Calculated properties

When the vacancy in Ge-I (at the measured lattice, charge -3, spin 1/2, about C1 symmetry, nucleus: Ge with 4 Ge at 2.46 to 2.52 Å, 5.63 Å from the atom with the most spin) is calculated with DD-PBE0 on HSE06 geometries (remark: probably depends on the cell's size; sensitive to the k-mesh; the isotropic part lacks core polarization), the isotropic ⁷³Ge hyperfine constant is -5.90 MHz and the ⁷³Ge axial hyperfine parameter b (defined by A∥ = a + 2b) is -0.93 MHz.
When the reaction [CH2O]* + Hf(NEtMe)4 → NEtMe* + [CH2O]Hf(NEtMe)3* (Hf(NEtMe)4 = tetrakis(ethylmethylamido)hafnium) at a full inhibitor layer of trimethoxy(propyl)silane (bound by Si(nPr)(OMe)3 → SiC5H13O2* + CH2O* + ½ H2; 2.0 per nm²) on clean W(110) surface (1.48 nm² supercell, gas pressure 10 Pa) is calculated with transition-state theory on rev-vdW-DF2//r2SCAN+rVV10 (remark: not checked against measurements; other bonds change too; with estimated vibrations), the log10(k/s⁻¹) from the adsorbed state at 250 °C is -12.3.
When conversion of the ring species cyclo[CH(CH3)CH2CH2CH2CH2]* to cyclo[C(CH3)CH2CH2CH2CH2]* with release of H* onto Al/Sc-terminated Al3Sc(111) is calculated with RPBE//rev-vdW-DF2 (remark: the reactant is unbound in this method, so this means little), the reaction barrier measured from the adsorbed reactant is 1.59 eV.
We ran harmonic transition-state theory on RPBE//rev-vdW-DF2 on hydrogen transfer from adsorbed Si3H8 to the Si-terminated (10-11) surface of hexagonal MoSi2 to form adsorbed SiH3SiH2SiH2 (remark: the saddle has no imaginary mode on a rigid slab; the saddle is mainly another motion than the bond's breaking; the reactant is unbound in this method, so this means little) and found that its log10 k_fwd (s⁻¹) at 200 °C is 7.3, its log10 k_fwd (s⁻¹) at 300 °C is 8.1 and its log10 k_fwd (s⁻¹) at 400 °C is 8.7.
When the reaction Ir(acac)(CO)2* + O* → Ir(CH3C(O)CC(CH3)O)(CO)2* + OH* on Ir(111) precovered with 7.4 O per nm² (1.61 nm² cell, acac: acetylacetonate) is calculated with harmonic transition-state theory on optB88-vdW//rev-vdW-DF2 (remark: the same calculation in rev-vdW-DF2 missed its lab check on clean surfaces' barriers; may be too fast, as any rise to the separated fragments isn't counted), the log10(kf/s⁻¹) at 200 °C, per site at unit coverages is -5.6, the log10(kf/s⁻¹) at 300 °C, per site at unit coverages is -2.6 and the log10(kf/s⁻¹) at 400 °C, per site at unit coverages is -0.5.
We ran HSE06+rVV10 on r2SCAN+rVV10 geometries on Mo/1T-SnS2 monolayer with one upper-face S monovacancy (one Mo atom, no substrate) (remark: the same calculation in r2SCAN+rVV10 missed its lab check; may not be converged; the highest hop lies on one face, not in the crossing) and found that its saddle-point energy for permeation relative to the free atom is -3.15 eV and its transition-state energy for passing through the sheet, relative to an adatom on the pristine sheet is 0.38 eV.
We ran transition-state theory on ωB97M-V//r2SCAN+rVV10 on HfCl4 adsorbed on a full inhibitor layer of (3-aminopropyl)triethoxysilane (bound by APTES + H* → SiC7H18NO2* + C2H6O; 1.4 per nm²), less one molecule per cell, on amorphous SiO2 film surface with an areal OH density of 4.1/nm² (1.45 nm² supercell, gas pressure 10 Pa) (remark: not checked against measurements; one patch of a glass that a learned potential made; the slab has a lower form; with estimated vibrations) and found that its base-10 logarithm of the equilibrium fractional coverage of the intact adsorbate at 250 °C, without reactions is 0.0.
We ran DD-r2SCAN on a Rh-for-Zn substitution in B4 ZnO (spin-polarized, total moment 1 μB at charge state +2 and 2 μB at charge state +1) and found that its ΔQ (+2/+1) is 2.46 amu^½ Å and its largest shift in atomic position between the relaxed +2 and +1 charge states is 0.23 Å.
We ran r2SCAN+rVV10//rev-vdW-DF2 on CH2NH adsorbed on the Hf/N-terminated HfN(100) surface (remark: the same calculation in rev-vdW-DF2 missed its lab check on binding energies) and found that its harmonic Gibbs free energy of adsorption at 10 Pa and 200 °C is -1.22 eV, its harmonic Gibbs free energy of adsorption at 10 Pa and 300 °C is -0.96 eV and its harmonic Gibbs free energy of adsorption at 10 Pa and 400 °C is -0.71 eV.
When a neutral Al vacancy in hexagonal Ti2AlN (P6_3/mmc, hexagonal) (Al chemical potential set to that of the pure element) is calculated with r2SCAN+rVV10 on rescaled r2SCAN geometries (remark: not checked against measurements), the energy of formation is 3.4 eV.
We ran r2SCAN+rVV10 on rescaled rev-vdW-DF2 geometries on one O atom filling a single Si vacancy 3.8 Å beneath the Co/Si-terminated (110) facet of CoSi2 (O moves off-site on relaxation) (remark: the same calculation in rev-vdW-DF2 missed its lab check on pure metals) and found that its formation energy of substitutional O on the Si site relative to H2O(g) − H2(g) and Si(s) is 3.13 eV.
We ran rev-vdW-DF2 on SiMe3(NH2) adsorbed on bare Cu(111) (undissociated, 1.14 molecules/nm²) and found that its d_min(N_ads-Cu_surf) is 2.15 Å.